Simulation summary

SrMg2Sn2 (Cmme), Ge substituting for Sn (4-fold site), 1 in 12 by optB88-vdW → density of states within about 0.4 eV of the Fermi level 0.206 states/eV per atom